Q: What does HSE06 give for tetragonal AuAsN2 in No. 122?
A: The calculated Eg is 0.32 eV.

Task: estimate the HSE06 result for monoclinic Pb15HfZr16O48 in No. 8.
Answer: calculated Eg 0.00 eV

Task: estimate the PBEsol result for the (011) surface of La2Pt4B in P21/m.
Answer: surface formation energy 1.32 J/m^2

Task: estimate the r2SCAN+rVV10 result for MnNb2Te6 in C2/m.
Answer: calculated density 6.96 g/cc, energy relative to competing phases 28 meV/atom, cohesive energy Ec 4.04 eV per atom and density of states at the Fermi level 0.42 per eV per atom

Q: What does r2SCAN give for Hf6C5H in C2/m (no spin)?
A: The calculated density is 12.52 g/cc, the cohesive energy Ec is 7.56 eV per atom and the density of states at the Fermi level is 0.259 per eV per atom.

Task: estimate the r2SCAN result for orthorhombic GdMg2Rh in No. 63 (remark: the magnetic order is undecided).
Answer: maximum atomic magnetic moment μ_max 7.13 Bohr magnetons, saturation magnetisation μ_0M_s 0.00 T, abs((N_↑ − N_↓)/(N_↑ + N_↓)) at EF 0.00 % and lowest energy among non-FM spin configurations, referenced to FM -3 meV per magnetic atom

Task: estimate the r2SCAN result for orthorhombic LaThCo4 in No. 47.
Answer: volume per atom 19.2 A^3/atom

Q: What does r2SCAN+rVV10, without spin-orbit coupling, averaged at 300 K, over all directions give for orthorhombic Ge4Se9 in No. 29?
A: The average effective mass of holes is 1.66 m₀.